Compound  Space group  Functional  Formation enthalpy [eV per atom]
Cs2PoBr4Cl2  I4/mmm, #139  r2SCAN+rVV10  -1.45
C14 Nb2Co3Si  -  r2SCAN  -0.35
Mn(H2SO4)2(HSO4)2  P2_1/c, #14  r2SCAN+U+rVV10  -1.40
Nb2V4Ga3C3  C2/c  r2SCAN  -0.59
KBC9N3F5  P21/c  r2SCAN  -0.54
AgS4  C2/m  r2SCAN+rVV10  0.05
ScNiCuAl  F-43m, #216  r2SCAN  -0.51
MgAgGa2  I4/mmm, #139  r2SCAN  -0.07
RbLi6(BO3)2F  Pnma, #62  r2SCAN  -2.47
Co28Ni  I-43m, #217  r2SCAN  0.04
MoCrPt6  P4/mmm, #123  r2SCAN  -0.30
CsCaNpCl6  P-31c, #163  r2SCAN+U  -2.49
MnIn2O5  Pnma, #62  r2SCAN+U  -1.88
Ni2Cu3Al3  P-1, #2  r2SCAN  -0.36
CaMnO2  P2_1/m, #11  r2SCAN+U  -2.61
Ba8Au5F  I-4, #82  r2SCAN  -0.94